Simulation summary

compound; space group; theory; result
La2Rh4Sn3Sb; P-4m2; r²SCAN; "ε″ (interband, 0.5 eV) 63; ε″ (interband, 0.75 eV) 43; ε″ (interband, 1 eV) 37; ε″ (interband, 1.25 eV) 23; ε″ (interband, 1.5 eV) 18; ε″ (interband, 2 eV) 13"
HfPdAg; C2/m; r²SCAN; average imaginary part of the interband relative permittivity (800–2500 nm) 13
NaLi4Cu3F12; Im-3; r²SCAN; "ε″ (interband, 0.5 eV) 0.00; ε″ (interband, 0.75 eV) 0.00; ε″ (interband, 1 eV) 0.33; ε″ (interband, 1.25 eV) 0.20; ε″ (interband, 1.5 eV) 0.21; ε″ (interband, 2 eV) 0.06"
Ni6PdPt5; Immm; r²SCAN; "avg. Bader charge (Ni) 0.41 e; avg. Bader charge (Pd) -0.17 e; avg. Bader charge (Pt) -0.45 e"
NaBiMoReO8; I-4; r2SCAN+U; net spin moment 0.00 Bohr magnetons per atom
AuCd3; P6_3cm; r²SCAN; "unscreened free-electron (Drude) plasma energy 6.23 eV; minimum unscreened plasma energy over polarizations 5.47 eV; ħω of the lowest plasmon 8.35 eV; plasmonic FOM (−Re ε/Im ε) at 633 nm 0.55; solar absorptance αs (opaque) 26 %; T_lum (film thickness 10 nm) 12 %"
YNi2In3; Cmcm; r²SCAN; DOS at the Fermi level 0.52 per eV per atom
KMn5Br12; C2/m; r2SCAN+U+rVV10; "avg. Bader charge (K) 0.82 e; avg. Bader charge (Mn) 1.36 e; avg. Bader charge (Br) -0.64 e"
Cs3SmHo2S6; C2/m; r2SCAN+rVV10; cell volume per atom 28.8 A^3/atom
Cs2Rb3KBr6; C2/m; r2SCAN+rVV10; "E_hull 26 meV atom⁻¹; cohesive energy per atom 3.14 eV per atom; density 3.46 g/cm³"
TaNb(PO4)3; R3c; r²SCAN; net spin moment 0.06 Bohr magnetons per atom
CaNiP4O12; C2/c; r2SCAN+U; "d(log moment)/d(log volume) -0.02; bulk modulus 53.6 GPa"
K2PaTe3; C2/m; r2SCAN+rVV10; "E_hull 0.0 meV atom⁻¹; cohesive energy per atom 3.98 eV per atom; density 5.07 g/cm³; ΔHf (incl. SOC) -1.270 eV per atom"
Ba2CuMn(P2O7)2; P1; HSE06; "highest Mn on-site moment magnitude within atom-centered spheres 4.17 Bohr magnetons; highest Cu on-site moment magnitude within atom-centered spheres 0.79 Bohr magnetons"
GeSeBr2; Pnna; r2SCAN+rVV10; "effective electron mass in the b direction 0.47 m_0; electron effective mass along a 0.54 m_0; electron effective mass me* along the c direction 0.60 m_0"
FeRuP; Pnma; r²SCAN; "PDOS(EF) of iron 3d orbitals per eV per atom of Fe 0.68; PDOS(EF) of ruthenium 4d orbitals per eV per atom of Ru 0.69; PDOS(EF) of phosphorus 3p orbitals per eV per atom of P 0.087"